Computed values

[MACE-MPA-0 (machine-learned potential)] Ti3ReNi2 [P4/mmm], +1.5% uniaxial strain along [100]: lowest optical phonon frequency at Γ (imaginary shown as negative) = 72.92 1/cm
[r²SCAN+D3(BJ)] Al3GaP2As2 [Amm2], -0.8% uniaxial strain along [100] (remark: without LO-TO splitting): highest-frequency Γ mode without LO–TO splitting = 430 1/cm
[PET-OMat-S (machine-learned potential)] trigonal Mg3Cu3S4Te2 [P3m1], at 2 gigapascals: lowest optical phonon frequency at Γ (imaginary shown as negative) = 12.60 1/cm
[PBEsol] Sr2YAgF8 [I4/mmm]: average volume per atom = 15.0 A^3/atom
[PBEsol] tetragonal Cu2CoBr4 [I-42m] (remark: doubtful: two programs disagree under PBEsol): average electron effective mass = 6.74 m₀
[PBEsol] AlN, +0.5% axial strain in the [0001] direction: total energy per atom referenced to zero strain = 0.254 meV/atom, uniaxial stress (tension positive) = 1.565 GPa
[r²SCAN+rVV10] ZrMoSe3Te [P3m1]: formation energy per atom = -0.92 eV/atom
[PBEsol] NbCd2Ag [P4/mmm]: elastic tensor component C13 = 104.8 GPa, elastic tensor component C33 = 140.5 GPa, elastic tensor component C44 = 63.47 GPa, orientationally averaged unscreened plasma frequency = 5.624 eV, bare in-plane plasma frequency ω_p,ab = 6.245 eV, ω_p ∥ c = 4.110 eV